Computed values

Calculations on Al substituting for Ti at the (011) twin boundary in C54 TiSi2 (3.53 solute atoms per nm², with a the shortest axis and c the longest) with r²SCAN yield a nearest-neighbour Al–Si spacing (minimum) of 2.68 Å, a nearest-neighbour Al–Ti spacing (minimum) of 3.08 Å, a net atomic charge of the Al solute from Bader analysis of 1.74 e and an expansion normal to the boundary relative to the clean boundary of 0.01 Å.